Simulation summary

Calculations on H2S on the (0001) face of β-Si3N4 with surface densities of 6.0 nm⁻² Cl and 6.0 nm⁻² NH (coverage 0.67 per nm², intact) with ωB97M-V//r2SCAN+rVV10 (remark: not checked against measurements) yield an adsorption energy (negative if bound) of -0.17 eV.

Calculations on a C atom (bonded to H, 2 C and Ru, and to Ti of the surface) of intact adsorbed (benzene)(1,3-cyclohexadiene)ruthenium on pristine TiN(100) (coverage 0.86 per nm²) with PBEsol ΔSCF on r2SCAN+rVV10 geometries (remark: its lab check passed, but had no case like this; partly dissociated, with a bond stretched by over 18%) yield a C 1s core-electron binding energy (CEBE) from E_F on a scale anchored to one measured line of 285.03 eV.

With HSE06 hybrid DFT, we obtain for a substitutional Si impurity at the Al site in alpha-aluminum oxide (charge 0, spin 1/2, about C3 symmetry, nucleus: Al with 6 O at 1.80 to 1.98 Å, 3.7 Å from the atom with the most spin, mean of 3 alike) (remark: this charge is never the stable one; the isotropic part lacks core polarization) an isotropic component of the aluminum-27 hyperfine interaction of 11.7 MHz and a ²⁷Al anisotropic hyperfine constant b (A∥ = a + 2b) of 0.88 MHz.

With HSE06-D3(BJ)//r2SCAN+rVV10, we obtain for the reaction In(CH3)3(g) + NH2* → NH(In(CH3)2)* + CH4(g) (exchange with a surface group; the two bonds swap partners) at a surface In atom on H-terminated InN(0001) apart from the reaction site (H on three top atoms in four, a neighbouring In bears H, 1.30 nm² cell) (remark: not checked against measurements; a lower path may exist; the surface rearranged as it relaxed) an energy barrier measured from the adsorbed state of 1.23 eV, an E_TS − E(separated reactants) of 0.50 eV, a reverse barrier from the adsorbed products of 2.17 eV and an effective energy barrier including the desorption step (largest climb from any state to any later state) of 1.23 eV.